{"compound": "monoclinic AuPCl4", "space_group": "P2_1/c, no. 14", "method": "r2SCAN+rVV10 shifted to the HSE06 gap", "n(589 nm) for E ⊥ bc": 2.03, "index of refraction for b-polarized light (589 nm)": 2.06, "refractive index for 589 nm light polarised parallel to the c-axis": 2.27}